Calculated properties

Task: estimate the SevenNet-l3i5 (machine-learned potential) result for a two-dimensional (2D) nanosheet of WMoSe4.
Answer: formation energy per atom -0.5 eV/atom

Task: estimate the WC result for face-centered cubic Ta (remark: doubtful: the cell is unstable against strain in DFT).
Answer: elastic constant C11 112.3 GPa, elastic constant C12 257.2 GPa and elastic constant C44 48.97 GPa

Q: What does DFT-PBE give for CsPbCl3 (Pm-3m) (on the lattice of CsHgCl3)?
A: The mean nearest-neighbour distance is 2.925 angstrom and the average distance from the Pb site to its 6 nearest neighbors is 2.701 angstrom.

Q: What does revTPSS give for BaSrZr2O6 (R3m, No. 160)?
A: The cell volume per atom is 15 Å3/atom.

Task: estimate the DFT-PBE result for Hf3Sn3N8 (P-6, No. 174).
Answer: density 6.918 g/cm^3, mean nearest-neighbour distance 2.048 angstrom, unit cell dimension a 8.933 angstrom, c-axis length 3.486 angstrom and average distance from the Hf site to its 4 nearest neighbors 2.051 angstrom

As measured, LaAlO3 (perovskite, R-3c) has a formation enthalpy of -1801.6 kJ/mol (298 K).
Q: What does DFT-r2SCAN give for LaAlO3 (I4/mcm) (remark: doubtful: it includes the strain energy of another functional's geometry)?
A: The formation energy per atom is -3.7 eV/atom.

Q: What does PET-OMat-S (machine-learned potential) give for AgInSn (P3m1, No. 156)?
A: The formation energy per atom is 0.0 eV/atom.

Q: What does PET-OMat-S (machine-learned potential) give for Ag (uniaxial strain ∥ [001]: -1%)?
A: The energy relative to the unstrained structure is 0.146 meV/atom and the uniaxial stress σ (positive in tension) is -0.257 GPa.

Q: What does SevenNet-l3i5+D3(BJ) (machine-learned potential) give for Be2AlN2Cl (P-6m2, No. 187)?
A: The lowest ω_opt(Γ) (< 0 if imaginary) is -30.31 cm^-1.

Task: estimate the LAK result for a two-dimensional (2D) nanosheet of MoSeTe (uniaxial strain of +1.5% parallel to the shortest primitive vector) (remark: doubtful).
Answer: EA 3.4 eV

Task: estimate the DFT-PBE result for Ag2AlGaSe4 (I-4, No. 82) (remark: without LO-TO splitting).
Answer: highest optical phonon frequency at Γ 329 cm^-1

Task: estimate the HSE06@PBE result for KLiHI (P4mm, No. 99) ((100) biaxial strain, ε = -1.5%).
Answer: calculated band gap 4.7 eV